Compound, Symmetry, Functional, Volume [Å³/atom]
NbMg2O4, "Imma, no. 74", MACE-MPA-0 (machine-learned potential), 12